| Formula | Case | Method | Remark | NQCC C_Q for ¹⁷O [MHz] | η (EFG) |
|---|---|---|---|---|---|
| low-density amorphous InGaZnO4 (5.24 g/cm³) | O atom (bonded to 2 In and 2 Zn; 3.07 Å from the defect) at interstitial H (charge -1; as H on metal; nearest metals In at 1.7 Å, Ga at 2.7 Å, Zn at 3.0 Å, Zn at 3.3 Å and Ga at 3.5 Å) | r2SCAN meta-GGA | such values missed their lab check; a learned potential made the glass; usually not the lowest form at this charge; the sign means little, as η is near 1 | 3.54 | 0.94 |